{"formula": "PtCuAl3", "sg": "#156", "xc": "PET-OMAD-S (machine-learned potential)", "C44 [GPa]": 59.05, "Hill-averaged Poisson ratio": 0.278, "longitudinal acoustic velocity (polycrystalline average) [km/s]": 5.249, "S-wave velocity of the polycrystalline material [km/s]": 2.909, "Debye temperature from elastic constants [K]": 388.6}
{"formula": "SnPN3", "sg": "#38", "xc": "PBEsol", "crystal density [g/cm3]": 4.626, "average nearest-neighbour interatomic distance [Å]": 1.724, "a [Å]": 3.002, "cell length b [Å]": 5.478, "cell parameter along the c axis [Å]": 8.369, "mean bond length between the Sn site and its 5 nearest neighbours [Å]": 2.072}
{"formula": "Sn2SSe", "sg": "#166", "case": "R-3m site ordering, fraction of unlike pairs = 50%", "xc": "LAK", "remark": "doubtful: it includes the strain energy of another functional's geometry", "relative energy vs. the R-3m ordering with 12% heteroatomic pairs [meV per atom]": 0.431}
{"formula": "ScRuNi2O6", "sg": "#146", "case": "using the ScRuFe2O6 cell parameters", "xc": "PBE", "magnetic moment [μB per atom]": 0.12}
{"formula": "BaSrHf2O6", "sg": "#38", "xc": "LDA", "electron band mass [m_0]": 0.45}
{"formula": "Mo3Se4Te2", "case": "sheet", "xc": "rev-vdW-DF2", "average nearest-neighbour interatomic distance [Å]": 2.599, "thickness excluding van der Waals radii [Å]": 17.49, "a [Å]": 3.348, "mean bond length between the Mo site and its 6 nearest neighbours [Å]": 2.625}
{"formula": "GeBi2Se2Te2", "sg": "#166", "xc": "TPSS", "remark": "doubtful: it includes the strain energy of another functional's geometry", "formation enthalpy [eV per atom]": -0.02}
{"formula": "CaFCl", "sg": "P63/mmc", "case": "+1.5% uniaxial strain along [1-100]", "xc": "PBE+D3", "hole conductivity effective mass (directional harmonic mean) [m_0]": 1.411}
{"formula": "SnPtS4", "sg": "#10", "case": "2 GPa", "xc": "HSE06@PBE", "calculated direct band gap [eV]": 1.237}
{"formula": "Cd3SeTe2", "sg": "Imm2", "xc": "WC", "average volume per atom [A^3/atom]": 32.3}
{"formula": "NbOTe", "sg": "#31", "xc": "RPBE", "calculated electronic band gap [eV]": 0.00}
{"formula": "Co3NiSi8", "sg": "#65", "case": "(001)-plane biaxial strain: +1%", "xc": "GFN1-xTB (tight binding)", "energy relative to the unstrained structure [meV per atom]": 1.248, "mean in-plane stress (negative in compression) [GPa]": 1.513}
{"formula": "MnFe2Pd4Co5", "sg": "#25", "xc": "vdW-DF-C09", "magnetic moment [μB per atom]": 1.48}
{"formula": "KZn2Ga", "sg": "F-43m", "xc": "PBEsol", "remark": "doubtful: the cell is unstable against strain in DFT", "C11 [GPa]": 40.89, "C12 [GPa]": 25.32, "C44 [GPa]": -29.24, "G_VRH [GPa]": 7.24, "Young's modulus E in the Hill approximation [GPa]": 20.11, "Hill-averaged Poisson ratio": 0.390}
{"formula": "Rb2MnI6O18", "sg": "#148", "xc": "PBE+U", "maximum local spin moment [Bohr magnetons]": 3.150}
{"formula": "WSbBr", "sg": "#187", "xc": "rev-vdW-DF2", "crystal density [g/cm3]": 9.618, "average nearest-neighbour interatomic distance [Å]": 2.751, "a [Å]": 3.219, "cell parameter along the c axis [Å]": 14.83, "mean bond length between the Sb site and its 3 nearest neighbours [Å]": 2.819}
{"formula": "rock-salt AlSb", "xc": "HSEsol", "calculated electronic band gap [eV]": 0.00, "experimental value": "AlSb (F-43m): band gap = 1.62 eV (300 K)"}
{"formula": "Mg2HgSeTe2", "sg": "#156", "xc": "WC", "average volume per atom [A^3/atom]": 31.9}
{"formula": "GdPtHgMg", "sg": "#216", "case": "using the GdPtHgCd cell parameters", "xc": "r²SCAN", "near-Fermi-level density of states (DOS, window half-width ≈ 0.2 eV) [states/eV per atom]": 0.565, "avg. Fermi velocity vF [10⁵ m/s]": 7.208, "spin polarisation in the vicinity of the Fermi level [%]": -0.78, "maximum local spin moment [Bohr magnetons]": 7.095}
{"formula": "TiGeSiO6", "sg": "#3", "case": "-1.2% uniaxial strain parallel to [001]", "xc": "rigid-ion Morse (force field)", "energy relative to the unstrained structure [meV per atom]": 0.652, "uniaxial stress σ (positive in tension) [GPa]": -1.040}
{"formula": "Si2GeSn", "sg": "#115", "xc": "PBEsol", "wavenumber of the lowest-lying optical phonon at the Brillouin zone centre (negative if imaginary) [1/cm]": 68.71}
{"formula": "Hf3VO8", "sg": "#12", "case": "+1% uniaxial strain parallel to [010]", "xc": "PBEsol", "remark": "doubtful", "near-Fermi-level density of states (DOS, window half-width ≈ 0.4 eV) [states/eV per atom]": 0.273, "spin polarisation in the vicinity of the Fermi level [%]": 98.98}
{"formula": "LaYIn2O6", "sg": "#156", "xc": "HSE06@PBE", "calculated direct band gap [eV]": 2.877}
{"formula": "Mo3VS7Se", "sg": "#8", "case": "2 GPa", "xc": "PBE+D3(BJ)", "remark": "doubtful", "near-Fermi-level density of states (DOS, window half-width ≈ 0.4 eV) [states/eV per atom]": 0.253}
{"formula": "Y2Sc5AlN8", "sg": "#21", "xc": "PBEsol", "average volume per atom [A^3/atom]": 11.7}
{"formula": "GeSe2", "case": "atomically thin sheet", "xc": "HSE06", "calculated electronic band gap [eV]": 0.60}
{"formula": "AsAlNSb", "sg": "#160", "xc": "RPBE+D3", "near-Fermi-level density of states (DOS, window half-width ≈ 0.2 eV) [states/eV per atom]": 0.057}
{"formula": "2H-PbI2", "case": "-2.25% biaxial strain in (0001), no Poisson relaxation", "xc": "PBE+D3(BJ)", "static dielectric constant": 15.6, "experimental value": "unstrained PbI2 (P-3m1): static permittivity = 20.8"}
{"formula": "WMo3S8", "case": "atomically thin sheet, uniaxially strained by +1.5% along a shortest lattice vector", "xc": "GFN1-xTB (tight binding)", "hole conductivity effective mass (directional harmonic mean) [m_0]": 1.115, "energy relative to the unstrained structure [meV per atom]": 1.810, "uniaxial stress (tension positive) [N/m]": 1.232}
{"formula": "Zn2SnSiO6", "sg": "#146", "case": "+2.4% biaxial strain in (0001), no Poisson relaxation", "xc": "mBJ", "electron band mass [m_0]": 0.35}
{"formula": "Si", "case": "atomically thin sheet", "xc": "LAK", "mean 2D Young's modulus [N/m]": 81.22}
{"formula": "LiIn2H6", "sg": "#150", "xc": "PBEsol", "formation enthalpy [eV per atom]": 0.16}